Formula & Space group & Method & Average distance between W and its 12 nearest neighbours [Å] \\
\hline
Ni$_2$Co$_2$W$_3$Mn & Fmm2 & DFT-LDA & 2.579 \\